| Crystal | System | Functional | Remark | Quadrupole coupling C_Q of ⁶⁷Zn [MHz] |
|---|---|---|---|---|
| amorphous In-Ga-Zn oxide (In:Ga:Zn = 5:1:6) | Zn atom (bonded to 4 O; 2.83 Å from the defect) at an O vacancy holding two H (charge 0; as one H on metal and a hydroxyl; the missing O was bonded to 2 In and 1 Ga; nearest metals Ga at 1.9 Å, In at 2.3 Å, In at 2.5 Å, Zn at 3.2 Å and Zn at 3.8 Å) | HSE06 on r²SCAN geometries | such values missed their lab check; a learned potential made the glass; it may ionize in a larger cell | 27.4 |